DFT results

DFT-r2SCAN gives N at the Σ11 (332)[1-10] symmetric tilt grain boundary in bcc Mo (interstitial, 1.07 solute atoms per nm²) a shortest nitrogen-molybdenum distance of 2.08 Å, a Bader charge of the N solute of -1.52 e and a grain boundary expansion relative to the clean boundary, measured along the boundary normal of 0.03 Å.